DFT results

formula	symmetry	system	method	remark	result
HfO4Si	Pmn21	(100) surface, 6.0 Å thick layer	r2SCAN meta-GGA	doubtful: it includes the strain energy of another functional's geometry	E_surf 0.59 J m⁻²
intermetallic IrRhAl4	I4/mmm	neutral nitrogen interstitial defect, 24-atom supercell, elemental reference states	DFT (PBE)	-	formation energy -0.94 eV
ordered In0.2Ga0.4Al0.4As	I-4m2	(100) surface, 6.1 Å thick layer	revPBE+D3(BJ)	-	CBM depth below vacuum 4.64 eV
potassium manganese sulfide (K2MnS2)	Ibam	bromine at the sulfur position, 25% Br-doped	RPBE	-	calculated energy of the lowest unoccupied state relative to the highest occupied state 0.432 eV